DFT results

Task: estimate the GGA-PBEsol result for a neutral tantalum-site vacancy in Ta₂Pt₉Al (space group P4/mmm) (24-atom cell).
Answer: density of states within about 0.4 eV of the Fermi energy 0.452 states/eV per atom

Task: estimate the AM05 result for a neutral hydrogen interstitial in Sc₂Se (space group P3̄m1) (27-atom cell).
Answer: density of states within about 0.4 eV of the Fermi energy 1.065 states/eV per atom